PBEsol gives ZnCdS2 in P3m1 (+2% (0001) biaxial strain) a strain normal to the (0001) plane of -1.481 %. PBEsol predicts that PdFeAs2Se2 in P21 (at a pressure of 5 GPa) has a longest distance from Fe to its first shell of neighbours of 2.361 Å and a change in volume of -3.355 %. revTPSS predicts that TaTiSn2O6 in Pmm2 (remark: doubtful: it includes the strain energy of another functional's geometry) has an energy of formation of -2.17 eV/atom. PBEsol+D3 gives Sn2LaKO6 in I-42m (-0.75% (001) biaxial strain) a mean electron mass of 0.29 m_e.